Simulation summary

According to DFT-PBE, Al3 As4 Ga1 in P-43m has an energy relative to the composition-weighted average of GaAs and AlAs in their F-43m forms of 2.133 meV/atom.